Simulation summary

compound	symmetry	case	theory	remark	result
FeIn₃	P4₂/mnm, no. 136	-	DFT-LDA	doubtful: it includes the strain energy of another functional's geometry	ΔH_f 0.0 eV atom⁻¹
W₂AuPd₃	Pmm2, no. 25	uniaxial strain ε = +2.4% along [001]	CHGNet 0.3.0 (machine-learned potential)	-	lowest zone-center optical phonon frequency (negative if imaginary) 42.00 1/cm
BaCaN₄	C2, no. 5	(001) plane strained biaxially by -1%	MS-PBEl	-	cell volume per atom 16 Å³/atom
Cd₂GeSiN₄	I4̄, no. 82	-	DD-RSH-CAM	-	calculated bandgap 3.0 eV
AlTe	R3m	-	r2SCAN+D3(BJ)	-	lattice parameter along the a axis 4.077 angstrom; unit cell dimension c 26.05 angstrom; ρ_calc 4.106 g/cm3; mean distance to the closest neighbouring atom 2.613 angstrom; smallest first-neighbour distance of aluminum 2.555 angstrom; largest Al–ligand distance in the first coordination shell 2.672 angstrom
27R-SiC	-	(0001) plane strained biaxially by +1.6%	GFN1-xTB (tight binding)	-	E(ε) − E(0) 8.619 meV per atom; mean in-plane stress (negative in compression) 7.445 GPa
SrCoIn₂	Cmcm, no. 63	-	PET-OMat-S (machine-learned potential)	-	ΔH_f -0.2 eV atom⁻¹
CdPb₂HgSTe₃	Pm, no. 6	-	hybrid DFT (HSE06)	-	cell volume per atom 37 Å³/atom